Computed values

Ni2P in #62 | r2SCAN meta-GGA | nearest neighbours (Ni–P) 2.16 Å
AcMo2NaO8 in #82 | r2SCAN meta-GGA | nearest neighbours (Mo–O) 1.77 Å | nearest neighbours (Ac–O) 2.57 Å | nearest neighbours (Na–O) 2.57 Å
Br8Na2NbRb in #2 | r2SCAN+rVV10 | nearest neighbours (Nb–Br) 2.49 Å | nearest neighbours (Na–Br) 2.72 Å | nearest neighbours (Rb–Br) 3.46 Å
FeLi4O12Po3 in #3 | r2SCAN meta-GGA | nearest neighbours (Li–O) 1.90 Å | nearest neighbours (Fe–O) 1.98 Å | nearest neighbours (Po–O) 2.01 Å